DFT results

With PBEsol+DMFT, we obtain for Ca2 O6 Ru1 Sc1 (space group Fm$\bar{3}$m) (remark: not the ground state) a highest long-lived on-site d-electron moment in the paramagnetic (PM) phase of 2.284 Bohr magnetons and a max. instantaneous d moment of 2.610 Bohr magnetons.